Simulation summary

Within PBE+D4, AlPO4 [P63mc] (+1.2% biaxial strain in the (0001) plane) (remark: doubtful) is found to have a hole effective mass (harmonic mean over directions) of 1.732 m₀.
Within GLLB-SC, Sn4S5Se3 [P3m1] (+2% biaxial strain in the (0001) plane) is found to have a hole effective mass (harmonic mean over directions) of 0.734 m₀.
Within r²SCAN, ZrSnSi2O8 [Immm] (-4.5% biaxial strain in the (001) plane) is found to have a hole effective mass (harmonic mean over directions) of 1.605 m₀.
Within GGA-PBE, rhombohedral Rb$_{3}$AgO$_{2}$ [R$\bar{3}$c, rhombohedral] (remark: doubtful) is found to have a hole effective mass (harmonic mean over directions) of 4.445 m₀.
Within GLLB-SC, cubic Y$_{4}$MgZnSe$_{8}$ [F$\bar{4}$3m, cubic] (at 2 GPa) is found to have a hole effective mass (harmonic mean over directions) of 0.501 m₀.
Ga4PAs3 [R3m] (-4.5% uniaxial strain along [0001]) was studied in GGA-PBE, where its hole effective mass (harmonic mean over directions) equals 0.192 m₀, its strain energy equals 19.58 meV per atom and its tension-positive uniaxial stress equals -5.955 GPa.
tetragonal RbKO [P4/nmm, tetragonal] was studied in r²SCAN (remark: doubtful), where its hole effective mass (harmonic mean over directions) equals 3.663 m₀.
tetragonal LiBaGaP$_{2}$ [I$\bar{4}$m2, tetragonal] (+1% uniaxial strain along [001]) was studied in PBE+D3, where its hole effective mass (harmonic mean over directions) equals 0.299 m₀, its strain energy equals 0.510 meV per atom and its tension-positive uniaxial stress equals 0.814 GPa.
A sheet of SnSb2Te4 (+0.75% biaxial strain in its plane) was studied in GLLB-SC (remark: doubtful), where its hole effective mass (harmonic mean over directions) equals 0.186 m₀.
tetragonal MgGeO$_{2}$ [P4mm, tetragonal] was studied in GGA-PBEsol (remark: doubtful), where its hole effective mass (harmonic mean over directions) equals 1.566 m₀.
Within r²SCAN, W4S5Se3 [Pm] (-1% biaxial strain in the (001) plane) is found to have a hole effective mass (harmonic mean over directions) of 0.713 m₀.
Within GGA-PBE, hexagonal Al$_{2}$InGaO$_{6}$ [P$\bar{6}$m2, hexagonal] (remark: doubtful) is found to have a hole effective mass (harmonic mean over directions) of 1.876 m₀.
rhombohedral Al$_{3}$GaS$_{6}$ [R3, rhombohedral] was studied in r²SCAN, where its hole effective mass (harmonic mean over directions) equals 0.686 m₀.
Within GGA-PBEsol, monoclinic SnGe$_{3}$S$_{2}$Se$_{2}$ [Pm, monoclinic] (-2.4% uniaxial strain along [010]) is found to have a hole effective mass (harmonic mean over directions) of 0.383 m₀.
monoclinic ZrO$_{2}$ [C2/m, monoclinic] (on the lattice of TiO2) was studied in r²SCAN (remark: doubtful: a control may not isolate what it is meant to, or may not be quite as described), where its hole effective mass (harmonic mean over directions) equals 3.606 m₀.
rhombohedral InGaSn$_{2}$O$_{6}$ [R3, rhombohedral] was studied in GGA-PBEsol, where its hole effective mass (harmonic mean over directions) equals 1.856 m₀.
Within GGA-PBE, tetragonal Cd$_{4}$Mg$_{3}$ZnTe$_{8}$ [I$\bar{4}$m2, tetragonal] is found to have a hole effective mass (harmonic mean over directions) of 0.247 m₀.
Within PBEsol+SOC, monoclinic GaAl$_{3}$P$_{2}$As$_{2}$ [Pm, monoclinic] (+2.4% uniaxial strain along [001], other dimensions held) is found to have a hole effective mass (harmonic mean over directions) of 0.239 m₀.
Within rev-vdW-DF2, Mo2SSe2Te [P3m1] (+1.5% biaxial strain in the (0001) plane, other dimensions held) is found to have a hole effective mass (harmonic mean over directions) of 0.937 m₀, a strain energy of 5.774 meV per atom and an average of the two in-plane principal stresses (tension taken as positive) of 3.036 GPa.
monoclinic ScGa$_{2}$PO$_{7}$ [Cm, monoclinic] was studied in GGA-PBE (remark: doubtful), where its hole effective mass (harmonic mean over directions) equals 4.869 m₀.
hexagonal Ag$_{2}$InGaO$_{4}$ [P$\bar{6}$m2, hexagonal] was studied in AM05 (remark: doubtful), where its hole effective mass (harmonic mean over directions) equals 1.439 m₀.
Within DFT-LDA, SrCaC2O6 [Pmc21] (+2.25% biaxial strain in the (001) plane) (remark: doubtful) is found to have a hole effective mass (harmonic mean over directions) of 3.617 m₀.
Within BLYP, orthorhombic Li$_{3}$BiO$_{4}$ [Pmn2$_{1}$, orthorhombic] is found to have a hole effective mass (harmonic mean over directions) of 1.134 m₀.
Within GGA-PBE, CsCl-type TlI is found to have a hole effective mass (harmonic mean over directions) of 0.596 m₀.